First-principles data

(21-32) twin–matrix interface in TaN (structure type WC) / r2SCAN / shortest N-N distance 2.65 Å / shortest N-Ta distance 1.99 Å / shortest Ta-Ta distance 2.76 Å
ε-dititanium nitride in P4$_{2}$/mnm, No. 136 / rev-vdW-DF2 / shortest N-N distance 3.021 Å / shortest N-Ti distance 2.069 Å / shortest Ti-Ti distance 2.835 Å
Σ83 (119)[1-10] symmetric tilt grain boundary in rock-salt TiN / r2SCAN / shortest N-N distance 2.82 Å / shortest N-Ti distance 1.86 Å / shortest Ti-Ti distance 2.84 Å
Σ17 (223)[1-10] symmetric tilt grain boundary in rock-salt ZrN / r2SCAN / shortest N-N distance 2.66 Å / shortest N-Zr distance 2.08 Å / shortest Zr-Zr distance 3.01 Å